Simulation summary

We ran PBEsol+D3(BJ) on Au₂C₃SeS₂ (space group P1̄) (remark: doubtful: it includes the strain energy of another functional's geometry) and found that its enthalpy of mixing ΔH_mix from the P1̄ end members Au₂C₃S₃ and Au₂C₃Se₃ is -0.483 meV atom⁻¹.
When ordered Au₂C₃Se₂.₅S₀.₅ (space group P1) is calculated with HSE06 (remark: doubtful: it includes the strain energy of another functional's geometry), the enthalpy of mixing ΔH_mix from the P1̄ end members Au₂C₃S₃ and Au₂C₃Se₃ is -1.978 meV atom⁻¹.